Within DFT-r2SCAN, Sb_Zn-doped MgZnO2 (Pmc21) at 12.5% site fraction, 2.6×10²¹ Sb/cm³ (ordered alloy, charge-neutral dopants repeated periodically, cell at the pristine-host r2SCAN lattice, dopant site symmetry m (Cs), spin-orbit omitted) (remark: not checked against measurements; the host is distorted throughout the cell; another form is close in energy, and other methods may prefer it) is found to have a mean energy of the majority-spin Sb p level in the conduction band (above the valence band edge) of 4.83 eV, a bottom of the majority-spin Sb p level in the conduction band (above the valence band edge) of 3.97 eV, a top of the majority-spin Sb p level in the conduction band (above the valence band edge) of 6.22 eV, a filling of the majority-spin Sb p level in the conduction band of 0.0 % and a share on Sb of the majority-spin Sb p level in the conduction band of 41 %.